Calculated properties

When the recoil ejection of GeH2 from the surface of (100) face of Si₀.₅Ge₀.₅, 2×1 reconstructed and covered with one hydrogen per dimer atom, after gaining 2.4 HF units per square nanometer (kick along the outward normal to the group GeH2 as a whole, which has 1 Ge-Si and 1 Ge-Ge bonds to the surface and whose Ge lies 2.98 Å below the highest atom, 1.22 nm² cell at 0 K, one trajectory after a recoil of 5.64 eV) is calculated with r2SCAN molecular dynamics, the rise of the GeH2 (at 14.8 fs) is 0.55 Å, the rise of the GeH2 (at 29.8 fs) is 1.03 Å, the rise of the GeH2 (at 49.3 fs) is 1.51 Å, the rise of the GeH2 (at 80.8 fs) is 2 Å, the rise of the GeH2 (at 137.8 fs) is 2.51 Å and the rise of the GeH2 (at 223.3 fs) is 3 Å.